At the PBEsol on r2SCAN geometries level, Ag solute in NiSi₂ (Fm3̄m) (rich limits from the elemental reference phases or the onset of spontaneous vacancy formation, neglecting secondary compound phases) (remark: the same calculation in r2SCAN missed its lab check; this route is in doubt) shows an equilibrium activation energy Q for diffusion via Ni vacancies in the Ni-rich limit, measured from its lowest-energy site of 8.75 eV, a Ni-rich equilibrium activation enthalpy of diffusion via V_Si, with its most stable site as the zero of energy of 1.49 eV, a Si-rich equilibrium activation enthalpy of diffusion via V_Ni, with its most stable site as the zero of energy of 5.36 eV and an equilibrium activation energy Q for diffusion via Si vacancies in the Si-rich limit, measured from its lowest-energy site of 2.17 eV.